DFT results

r²SCAN run on SrCa5Sn10 (space group Amm2) finished: mean distance from Ca to its 9 nearest neighbours = 3.421 Å